DFT results

Formula; Symmetry; Functional; Result
Cu3RbBr4; P2; DFT-r2SCAN; magnetization M 0.00 μB per atom
BiRbF6; Fm-3m; PBE0; calculated bandgap 6.70 eV
AgTeF6; Fm-3m; DFT-r2SCAN; magnetization M 0.00 μB per atom
InAuCd2Te4; I-42m; r2SCAN+rVV10; "density ρ 6.46 g/cm^3; cohesive energy (E_coh) 2.76 eV per atom"